First-principles data

Formula & Symmetry & Functional & Remark & top zone-centre optical mode [cm^-1] \\
\hline
YbI2 & P-3m1 & r2SCAN+rVV10 & without LO-TO splitting & 125 \\
NiV2O6·4H2O & C2/c & r2SCAN+U & has imaginary modes; without LO-TO splitting & 3632 \\
AgCuHgS₄Sn & I4̄ & r2SCAN meta-GGA & without LO-TO splitting & 334 \\
O₆Se₂Ti & P2₁/c & r2SCAN meta-GGA & without LO-TO splitting & 916 \\
Zn₂As₂O₇ (zinc pyroarsenate) & C2/m & r2SCAN meta-GGA & has imaginary modes; without LO-TO splitting & 984 \\
LuYO2(O2) & Cm & r2SCAN meta-GGA & without LO-TO splitting & 909 \\
BiKMn & P4/nmm & r2SCAN+rVV10 & without LO-TO splitting & 184 \\
delafossite copper tantalum nitride & R3̄m & r2SCAN meta-GGA & without LO-TO splitting & 795 \\
Ag₄HfTe₄ & I4̄2m & r2SCAN+rVV10 & without LO-TO splitting & 189 \\
PdP₃ (palladium triphosphide) & Im3̄ & r2SCAN meta-GGA & without LO-TO splitting & 444 \\
SbSiTe3 & R-3 & r2SCAN+rVV10 & without LO-TO splitting & 499 \\
LaAg(CO3)2 & C2/c & r2SCAN meta-GGA & without LO-TO splitting & 1521 \\
K2CuNbS4 & Fddd & r2SCAN+rVV10 & without LO-TO splitting & 457 \\
Cl₆Gd₃N & P1̄ & r2SCAN meta-GGA & without LO-TO splitting & 565 \\
CHf₂N₄ & P3̄m1 & r2SCAN meta-GGA & without LO-TO splitting & 2112 \\
Hf5Al3 & P63/mcm & r2SCAN meta-GGA & has imaginary modes; without LO-TO splitting & 361 \\